DFT results

With DFT-r2SCAN, we obtain for calcium and tantalum co-doped zinc blende AlN, 33.3 at.% Ca and 16.7 at.% Ta on the cation sublattice (cell and ions relaxed to zero stress, single Al24Ca16Ta8N48 SQS cell) (remark: not checked against measurements) a total energy difference with respect to the wurtzite phase of 67.9 meV per formula unit.
With DFT (LDA), we obtain for rock salt GaN with Ca on 6.25% of the cation sites and compensating vacancies on 2.08% of the N sites (stress-free, one quasi-random Ga45Ca3N47 cell) (remark: the same calculation in r2SCAN+rVV10 missed its lab check) a total energy difference with respect to the wurtzite phase of 692.5 meV per formula unit.